According to GGA-PBEsol, B diffusion along the Σ5 twist grain boundary on the (001) plane of fcc Ir (remark: the same calculation in r2SCAN missed its lab check) has a segregation energy from its most stable site in bulk Ir (negative if bound) of -1.49 eV.

According to RPBE+D4, H diffusion along the coincidence interface of Ir(111) with two sheets of graphene (matched at 13:16 surface cells, rotated by 13.9°, graphene strained by -0.5% and -0.5%) (remark: the same calculation in r2SCAN missed its lab check; an idealized interface) has a segregation energy from its most stable site in bulk Ir (negative if bound) of -1.33 eV.

According to r2SCAN meta-GGA, O hopping along the coincidence-site interface of Ir(111) with Si-terminated cubic 3C-SiC(111) (matched at 4:3 surface cells, rotated by 30°, SiC strained by 1.9% and 1.9%) (remark: this method missed its lab check; an idealized interface) has a segregation energy from its most stable site in bulk Ir (negative if bound) of -2.44 eV.